With r2SCAN, we obtain for Ba3Ga2N4 (C2/c) an electron effective mass m* of 1.00 mₑ.
With r2SCAN, we obtain for rhombohedral MnCr₂GeS₆ (R3) an electron effective mass m* of 1.10 mₑ.
Calculations on triclinic C₈H₆F₃NO (P1̄) with r2SCAN+rVV10 yield an electron effective mass m* of 2.40 mₑ.
With r2SCAN+rVV10, we obtain for triclinic C₂H₉AsN₄O₄S (P1̄) an electron effective mass m* of 5.10 mₑ.
Calculations on alpha-BeCl2 (Ibam) with r2SCAN+rVV10 yield an electron effective mass m* of 0.62 mₑ.
Calculations on NH4LuCl4 (C2/c) with r2SCAN+rVV10 yield an electron effective mass m* of 5.80 mₑ.
Calculations on orthorhombic Se (C222₁) with r2SCAN+rVV10 yield an electron effective mass m* of 0.90 mₑ.
Calculations on Ba2LaNbO6 (Fm-3m) with r2SCAN yield an electron effective mass m* of 0.80 mₑ.
With r2SCAN+rVV10, we obtain for tetragonal FrNa₂NbS₄ (I4̄2m) an electron effective mass m* of 1.20 mₑ.
Calculations on monoclinic ordered LaI₂.₅Cl₀.₅ (Pm) with r2SCAN+rVV10 yield an electron effective mass m* of 7.60 mₑ.
With r2SCAN, we obtain for CaZnF4 (P21/c) an electron effective mass m* of 0.56 mₑ.
With r2SCAN+rVV10, we obtain for C11H16Cl2N2O2Zn (P-1) an electron effective mass m* of 12.00 mₑ.
With r2SCAN+rVV10, we obtain for monoclinic RbTlMnSe₂ (C2/m) an electron effective mass m* of 0.66 mₑ.
Calculations on Fr2LiDyI6 (Fm-3m) with r2SCAN+rVV10 yield an electron effective mass m* of 1.10 mₑ.
With r2SCAN+rVV10, we obtain for LiOH·H2O (C2/m) an electron effective mass m* of 0.56 mₑ.
Calculations on monoclinic V₃(PO₄)₂ (P2₁/c) with r2SCAN+U yield an electron effective mass m* of 0.83 mₑ.